First-principles data

PET-MAD-S 1.6+D3(BJ) (machine-learned potential) gives Be$_2$Na$_2$AsP in C2/m a V/N of 17.3 Å^3/atom. PET-OMAD-S (machine-learned potential) predicts that Cu$_2$AgAlS$_4$ (copper silver aluminum sulfide) in I$\bar{4}$2m has a V/N of 18.7 Å^3/atom. HISS predicts that kesterite SnZnAgCuS$_4$ has a V/N of 21.4 Å^3/atom. r2SCAN meta-GGA predicts that MgCd$_3$O$_4$ (magnesium cadmium oxide) in P$\bar{4}$3m (-0.75% uniaxial deformation along [110]) has a V/N of 15.0 Å^3/atom. r2SCAN meta-GGA predicts that SrCdSn$_2$O$_6$ (strontium cadmium tin oxide) in R3 has a V/N of 12.9 Å^3/atom. DFT-LDA gives the Nb-Ru compound Nb$_3$Ru in C2/m a V/N of 16.0 Å^3/atom. N12 predicts that the Pd-Ag compound Pd$_3$Ag in Cmmm has a V/N of 15.3 Å^3/atom. HSE06 hybrid DFT gives TiNbAlN in P-6m2 a V/N of 13.4 Å^3/atom.